Calculated properties

| Formula | Space group | Case | Functional | Remark | Result |
|---|---|---|---|---|---|
| amorphous oxide with a metal composition of In:Ga:Zn = 1:3:6 | - | O atom (neighbours Zn at 1.95 Å (which has 4 O), Zn at 2.00 Å (4 O), Zn at 2.11 Å (4 O), In at 2.52 Å (4 O); 4.33 Å from the defect) at an O vacancy holding one H (charge 0; as H on metal; the missing O was bonded to 1 In, 1 Ga and 2 Zn; nearest metals Ga at 1.9 Å, Zn at 2.0 Å, Zn at 2.3 Å, In at 2.8 Å and Ga at 3.6 Å) | HSE06 on r2SCAN geometries | a learned potential made the glass; it may ionize in a larger cell; this form is never the stable one in HSE06 | s-channel spin population in the atom's projector augmented-wave sphere 0.018 electrons; atomic p spin population (PAW sphere) 0.070 electrons |
| N2H4* → NH2NH* + H* on Mo(110) already carrying 2.9 × 10¹⁴ (CH3)3CN/cm² | - | slab area 1.75 × 10⁻¹⁴ cm² per cell | rev-vdW-DF2 | - | d(N–H) at the transition state for the bond being cleaved 1.40 Å; rigid-slab imaginary frequency at the first-order saddle point, given as a positive number 1338 cm-1; Bader charge on the adsorbate in the transition state (net) -0.40 e; ΔE_ZPE‡ for the forward reaction -0.22 eV |
| an extra Rh atom in amorphous MgAl2O4 | - | charge +3, mean over cells' lowest sites | DFT (r2SCAN) | this method missed its lab check; a learned potential made the glass | nearest-neighbor distance of Rh 1.98 Å |
| Ga-Zn-O in the amorphous phase (Ga:Zn at. ratio 2:1) | - | Ga atom (bonded to 4 O; 2.93 Å from the defect) at interstitial H (charge +1; as a hydroxyl; nearest metals Ga at 2.5 Å, Ga at 2.6 Å, Ga at 2.7 Å, Zn at 2.9 Å and Ga at 2.9 Å) | DFT (r2SCAN) | not checked against measurements; a learned potential made the glass; includes a lasting rearrangement of the glass; without the cell's charged background, about 0.2 eV higher per unit of positive charge; with the core hole its sign may differ | initial-state Ga 1s binding energy relative to the average for gallium in the defect-free film 0.29 eV; initial-state Ga 1s core-level shift (CLS) from the same atom's binding energy in the pristine structure 0.07 eV |
| β-Si3N4(0001) with 6.0 NH2 and 6.0 NH per nm² | - | C atom (in C9H17N2Zr; bonded to 3 H and N; one of 4 alike) of the adsorbed product of the step N-H* + ZrCp(NMe2)3 → N-Zr(C5H5)(NMe2)2* + HNMe2, coverage 0.67 per nm² | r2SCAN ΔSCF on r2SCAN+rVV10 geometries | not checked against measurements; the product may have lower forms | initial-state part of the C 1s shift (relative to C bonded to 3 H and N in gaseous ZrCp(NMe2)3) -0.16 eV |
| reaction SiH2I2* → SiH2I* + I* on Si-terminated TaSi2(10-12) precovered with 7.9 CH3 per nm² | - | slab area 1.53 × 10⁻¹⁴ cm² per cell | harmonic transition-state theory on RPBE//rev-vdW-DF2 | the surface itself rearranges; an adsorbed state may be short-lived; it may split as it lands; the layer has a lower arrangement that the search missed; a lower path, on which other bonds change too, may exist; the barrier may be too low, as DFT didn't follow the whole path; the reactant is unbound in this method, so this means little | log₁₀ of the forward rate constant k_f (s⁻¹) at 200 °C -15.8; log₁₀ of the forward rate constant k_f (s⁻¹) at 300 °C -10.9; log₁₀ of the forward rate constant k_f (s⁻¹) at 400 °C -7.4 |
| In-Zn-O in the amorphous phase (In:Zn at. ratio 1:5) | - | In atom (with a share of the trapped electrons; neighbours O at 2.05, 2.11 and 2.18 Å; nearest metal Zn at 2.73 Å; 1.8 Å from the defect) at an O vacancy (charge 0; the missing O was bonded to 1 In and 3 Zn; nearest metals Zn at 1.7 Å, In at 1.8 Å, Zn at 2.1 Å, Zn at 2.2 Å and Zn at 3.2 Å) | LAK ΔSCF on r2SCAN geometries | not checked against measurements; a learned potential made the glass; includes a lasting rearrangement of the glass | In 3d BE shift vs. mean In BE of the defect-free film 0.02 eV |
| orthorhombic Pca2₁ ZrO2 | - | (011) film at +1% in-plane biaxial strain, single-domain switching, cross-plane oxygen motion through Pbcm | DFT (LDA) | not checked against measurements | ferroelectric switching barrier 135.4 meV per formula unit; spontaneous polarisation along c, taken as half the switched charge 67.0 μC/cm² |
| alpha-Al2O3 | R-3c, No. 167 | Pt interstitial defect, charge +1, spin 1/2, about C1 symmetry, nucleus: O with 3 Al at 1.84 to 2.06 Å and 1 Pt at 2.05 Å, 2.05 Å from the atom with the most spin | hybrid DFT (HSE06) | - | oxygen-17 hyperfine interaction tensor eigenvalue closest to zero -25.0 MHz; ¹⁷O HFC principal value A_ii (second largest in magnitude) -25.2 MHz; principal component of A(¹⁷O) with the largest absolute value -74.7 MHz; core correction A_1c to the ¹⁷O Fermi-contact hyperfine coupling 12.8 MHz |
| amorphous In-Zn oxide (In:Zn = 5:1) | - | In atom (bonded to 5 O; 2.05 Å from the defect) at an O vacancy (charge +2; the missing O was bonded to 3 In; nearest metals In at 1.9 Å, In at 2.0 Å, In at 2.2 Å, In at 3.7 Å and In at 3.9 Å) | DFT (r2SCAN) | such values missed their lab check, which had only other elements; a learned potential made the glass | ¹¹⁵In C_Q -353 MHz; asymmetry parameter η of the electric field gradient tensor 0.74 |
| clean GaSb(110) surface | - | reaction H2O(g) → OH* + H* (dissociative adsorption; OH goes to the Ga atom and H to the Sb atom) at two bonded surface atoms (bare Ga and bare Sb), slab model with a 1.58 nm² lateral cell | rev-vdW-DF2//r2SCAN+rVV10 | not checked against measurements | E_ads of the unreacted molecule (negative = bound) -0.68 eV; reaction energy ΔE, separated reactants → product 0.09 eV |
| a single Mg adatom at a close-packed step of Au(100) | - | - | transition-state theory on RPBE with r2SCAN+rVV10's prefactor | the same calculation in r2SCAN+rVV10 missed its lab check on barriers | adatom jump rate per path on the terrace at 25 °C 94 s⁻¹; adatom jump rate per path on the terrace at 100 °C 14000 s⁻¹; adatom jump rate per path on the terrace at 250 °C 4.2e+06 s⁻¹; adatom jump rate per path on the terrace at 400 °C 9.9e+07 s⁻¹ |
| the aqueous cleavage of the Si-Si bond of SiH2(OH)-SiH3 (a cluster model of silicon) by HF2⁻ with NH4⁺ | - | 3 further explicit waters, etchant at 1 mol/L, its parts already together, associative path | ωB97M-V/SMD//B3LYP-D4 | this method missed its lab check; in ωB97M-V/SMD it lies below a neighboring minimum, so is no barrier from that side | ΔG(isolated reactants → H-transfer TS4) at 25 °C 41.7 kJ mol⁻¹ |
| adsorbed C2H5 on Ru(0001) with preadsorbed CH2CHCHCH2 at 2.0 per nm² | - | slab area 1.02 × 10⁻¹⁴ cm² per cell | rev-vdW-DF2 | this method missed its lab check on clean surfaces | E_form using CH4 gas and H2 gas as references 0.89 eV; ΔE_ads relative to the clean surface (positive = weaker adsorption) 0.15 eV |
| hexagonal La2O3 | P-3m1 | N on O's site, net spin 2 μB at charge +3 and 1 μB at charge +2 | hybrid DFT (HSE06) | one charge is never the lowest (negative U) | (3+/2+) charge transition level above the VBM 1.60 eV; (3+/2+) charge transition level below the CBM 3.64 eV |
| 6-layer WS2 (stacking AbA/CaC/AbA/CaC/AbA/BcB) | - | stacking written from the bottom layer up, anion sites capitalized | optB86b-vdW | not checked against measurements | absolute VBM position (referenced to the vacuum above) -5.391 eV; conduction-band minimum (CBM) measured from the upper-surface vacuum level -4.306 eV |
| hydroxylated wurtzite ZnO(0001) (5.6 bridging OH/nm²) | - | surface Zn atom (bonded to 5 O, and to Cl of the adsorbate; 1.0 Å below the adsorbate-free surface's top heavy atom) beside intact adsorbed BCl3, adsorption density 0.92 nm⁻² | PBEsol ΔSCF on r2SCAN+rVV10 geometries | its lab check passed, but had no case like this; the slab has an unscreened polarization field; the slab's own field lowers the top's lines by roughly 0.2 eV against the substrate's; its calibration, in a metal, may not carry over; at best metastable, as a reacted form is lower; a bond of the surface opens | Zn 2p3/2 core-level binding energy (CLBE, from the surface's pre-adsorption vacuum level, aligned to one measured peak) 1023.99 eV |
| amorphous SiO2 terminated with free OH groups at 1.4 per nm² | - | etch step (*O)Si(OH)3 + H2O(g) → *OH + Si(OH)4(g) (H2O breaking the last Si-O back bond; once the site has reacted with 2 H2O), reaction site: Si, initial bonds to O: 1.62, 1.63, 1.63 and 1.64 Å, bond broken: 1.64 Å, cell area: 1.45 nm² | r2SCAN+rVV10 | one patch of a glass that a learned potential made; one site of one small amorphous model; the surface is metastable, as it has a lower form | final-state length of the newly formed O–H bond 0.96 Å |
| gaseous Al(NEtMe2) | - | name: (ethyldimethylamine)aluminium | binary-encounter-Bethe (BEB) theory on G0W0 levels//ωB97X-D3(BJ) | not checked against measurements | position of the maximum in the electron ionisation cross-section 60 eV |
| Ga-Zn-O in the amorphous phase (Ga:Zn at. ratio 1:1) | - | Zn atom (bonded to 4 O at 1.90 to 2.05 Å), pristine, quenched model 6 | HSE06 on r2SCAN geometries | such values missed their lab check; a learned potential made the glass | ⁶⁷Zn NMR quadrupolar coupling parameter C_Q -23.4 MHz |
| 4H-SiC | - | Ta interstitial defect, 4H polytype, charge state +3 | r2SCAN + T-matrix | not checked against measurements; the defect's scattering is probably a little low; a charged defect's resonance can depend on the cell's size | lowest phonon resonance frequency (sharp or broad resonance) in the scattering phase shifts 3.5 THz |
| m-HfO2 | - | Ca atom occupying a Hf lattice site next to a H interstitial defect, charge 0, spin 1/2, about C1 symmetry, nucleus: O with 2 Hf at 2.07 to 2.12 Å, 1 O at 2.31 Å and 1 Ca at 2.48 Å, with the most spin | r2SCAN on HSE06 geometries | this charge is never the stable one | quadrupolar coupling constant χ of oxygen-17 -9.82 MHz; N↑ − N↓ in the atom's Voronoi cell 0.575 electrons |
| Si:V (Fd-3m, [V] = 7.7×10²⁰ cm⁻³, 1.56% of Si sites) | - | non-SOC calculation, ordered array of neutral impurities, host at its undoped r2SCAN lattice constants | LAK on r2SCAN geometries | not checked against measurements | band centre of the majority-spin V d states in the conduction band above the VBM 1.47 eV; E_d,min − E_V for the majority-spin V d level in the conduction band 1.22 eV; upper edge of the majority-spin V d band in the conduction band, above the VBM 1.85 eV; percent occupancy of the majority-spin V d resonant level in the conduction band 0.0 %; V site-projected fraction of the majority-channel V d-like CB states 52 % |
| InP | - | P-on-In antisite next to a P-on-In antisite, charge +2, atom: P with 4 P at 2.23 to 2.26 Å, part of the defect | DFT (r2SCAN) | - | net Bader charge on P in the ground state 0.04 e; Δq_Bader(P) relative to the pristine bulk 0.86 e |
| RhSi | Pnma, No. 62 | dissolved Ge, element-rich limits at μ_i = μ_i(pure element) or where a vacancy formation energy reaches zero, other compounds neglected | DFT (r2SCAN) | not checked against measurements | activation energy for interstitial diffusion at equilibrium under Rh-rich conditions, referenced to the most stable site 4.92 eV; activation energy for interstitial diffusion at equilibrium under Si-rich conditions, referenced to the most stable site 3.23 eV |
| gas-phase protolysis TiCpCl3 + HI → TiCl3I + CpH | - | - | PW6B95-D3(BJ)//ωB97X-D3(BJ) | the same calculation in ωB97M-V missed its lab check on activation energies | enthalpy of activation at 298 K (singlet pathway, from separated reactants) 137.6 kJ mol⁻¹ |
| a shorted capacitor of polar (Pca21) Hf0.5Zr0.5O2 (111) between Rh(111) electrodes | - | 6 cation planes thick, ordered alloy, fcc Rh strained to fit the film, abrupt single-domain model, polarization counted from cubic fluorite, with 1 O added for each outermost cation at its top interface, polarized toward the top interface, at the interface that the polarization points toward | r2SCAN+rVV10 | not checked against measurements | number of contacts per unit area between film O and electrode Rh atoms 26.5 per nm²; shortest O(film)–Rh(electrode) distance 1.97 Å; average O–Rh contact length (O in the film, Rh in the electrode) 2.03 Å; number of contacts per unit area between film Zr and electrode Rh atoms 4.4 per nm²; shortest Zr(film)–Rh(electrode) distance 3.57 Å; average Zr–Rh contact length (Zr in the film, Rh in the electrode) 3.62 Å |
| clean germanium (111) surface with a 2×2 array of adatoms | - | reaction GeH3C4H9(g) → GeH2C4H9* + H* (dissociative adsorption; GeH2C4H9 goes to the Ge adatom and H to the Ge rest atom) at an adatom and the nearest rest atom (bare Ge and bare Ge), slab model with a 1.66 nm² lateral cell | r2SCAN+rVV10 | - | Ge-Ge bond length of the newly formed bond in the product 2.45 Å; H–Ge distance for the bond formed in the reaction, in the product 1.54 Å |
| AbC BaC-stacked HfSSe on HfS2, with HfSSe ordered Se-Hf-S from the bottom | - | stacking written from the bottom layer up, anion sites capitalized, lattice mismatch fully accommodated by strain | r2SCAN+rVV10 | not checked against measurements | VBM at Γ relative to the vacuum level above -6.051 eV; VBM weight on layer 1 from the bottom 0.00 %; VBM weight on layer 2 from the bottom 100 %; conduction band minimum at M relative to the top vacuum level -5.097 eV; layer 1 character of the conduction-band minimum (bottom layer = 1) 96 %; layer 2 character of the conduction-band minimum (bottom layer = 1) 4 % |
| HfO2/SiO2/Si(001) | - | added Sb atom (bonded to 1 O at 2.01 Å and 2 Si at 2.54 to 2.56 Å; 0.3 Å into the Si from the Si/SiO2 interface at the channel's upper face) at a Si dangling bond (backed by two Si and one O) with Sb in place of the Si (charge 0; 0.3 Å into the Si from the Si/SiO2 interface at the channel's upper face) in a stack | hybrid DFT (HSE06) | one small model of the interface | IAO partial charge on Sb in the ground state 0.61 e |
| zinc substituting for hafnium near the interface of amorphous HfO2 on amorphous In3GaZn2O8 | - | at a depth of 2.0 Å in amorphous HfO2 from interface 1, 8-fold coordinated by O | hybrid DFT (HSE06) | one site in one model; shallow levels aren't counted; includes a wider rearrangement of the stack | most stable defect charge state with the Fermi energy at the amorphous In3GaZn2O8 valence-band edge 2 e; stable charge state with the Fermi level at the conduction band minimum of a-In3GaZn2O8 -2 e |
| NbN | P-6m2, No. 187 | Rh diffusion via vacancies, Nb sublattice, paired with V_Nb, rich limits at the elemental references or the onset of spontaneous vacancy formation, other compounds not considered | optB86b-vdW on r2SCAN geometries | the same calculation in r2SCAN missed its lab check; diffusion in real samples may be far faster | Nb-rich activation energy for diffusion via equilibrium vacancies 5.83 eV; N-rich activation energy for diffusion via equilibrium vacancies 3.16 eV |